DFT results

Task: estimate the HSE06 on r2SCAN geometries result for an O atom (bonded to 2 In and 1 Ga; 2.95 Å from the defect) at an O vacancy (charge 0; the missing O was bonded to 1 In and 3 Zn; nearest metals In at 1.6 Å, Zn at 1.8 Å, Zn at 2.2 Å, Zn at 2.6 Å and In at 3.2 Å) in amorphous InGaZnO4 (remark: such values missed their lab check; a learned potential made the glass).
Answer: ¹⁷O quadrupolar coupling constant C_Q -3.41 MHz